We ran r2SCAN on Ru_Al substitutional defect at the coincidence-site interface of RuAl(110) and cubic (3C) SiC(111) with Si termination (SiC strained 0.8% and -1.3% to fit a 13:20 surface-cell match at 16.1°, antisite density one per 1.64 nm²) (remark: not checked against measurements; an idealized interface, with no sites tried inside the SiC; the host has moments that may be an artifact; includes a transfer of charge that parted faces wouldn't have) and found that its free-surface segregation energy from a substitutional site in bulk RuAl (negative if bound) (antisite atom on the SiC fracture surface) is 1.26 eV.